DFT results

We ran r2SCAN on orthorhombic LaTiNO2 [Pmma] and found that its calculated minimum direct band gap is 1.135 eV.
When rhombohedral KLaO2 [R-3m] (+1.2% biaxial strain in the (10-10) plane) is calculated with PBEsol (remark: doubtful), the electron band mass is 0.80 m₀.
When YScGaN3 [P3m1] (on the lattice of YScInN3) is calculated with r2SCAN, the frequency of the lowest Γ-point optical mode (negative values denote imaginary frequencies) is -43.98 cm^-1.
We ran PBEsol on a freestanding sheet of titanium tribromide and found that its electron work function is 4.87 eV.